{"compound": "ordered In0.2Ga0.8P0.4As0.6", "space_group": "#160", "method": "PET-MAD-S 1.6 (machine-learned potential)", "G_VRH [GPa]": 39.11, "isotropic Young's modulus in the Voigt–Reuss–Hill (VRH) scheme [GPa]": 97.85, "C11 [GPa]": 123.8, "C12 [GPa]": 39.40, "C13 [GPa]": 31.31, "C33 [GPa]": 138.0}
{"compound": "R8 Si", "method": "DFT (LDA)", "remark": "doubtful", "G_VRH [GPa]": 62.12, "isotropic Young's modulus in the Voigt–Reuss–Hill (VRH) scheme [GPa]": 149.9, "Poisson's ratio (Voigt–Reuss–Hill average)": 0.207, "Vickers hardness (empirical model) [GPa]": 9.380, "polycrystalline P-wave velocity [km s⁻¹]": 7.989, "polycrystalline shear wave velocity [km s⁻¹]": 4.858, "observed": "Si (Fd-3m): shear modulus = 63.7 GPa (300 K, sqrt(C44(C11-C12)/2) from single-crystal constants), Poisson's ratio = 0.23 (polycrystal), transverse speed of sound = 5.32 km/s (298 K, quasi-isotropic); Si (cubic, Fd-3m): Knoop hardness = 1150 kgf/mm² (298 K); Si (diamond structure, Fd-3m): longitudinal speed of sound = 8433 m/s; Si (diamond, Fd-3m): Young's modulus = 160 GPa"}
{"compound": "AlN2Y", "space_group": "#123", "method": "rSCAN", "G_VRH [GPa]": 144.7, "isotropic Young's modulus in the Voigt–Reuss–Hill (VRH) scheme [GPa]": 346.3, "C11 [GPa]": 387.7, "C12 [GPa]": 68.25, "C13 [GPa]": 107.8}
{"compound": "La2LuAlO6", "space_group": "R3", "method": "MACE-MPA-0 (machine-learned potential)", "G_VRH [GPa]": 50.80, "isotropic Young's modulus in the Voigt–Reuss–Hill (VRH) scheme [GPa]": 135.1, "C11 [GPa]": 232.9, "C12 [GPa]": 123.2, "C13 [GPa]": 83.94, "C33 [GPa]": 169.8}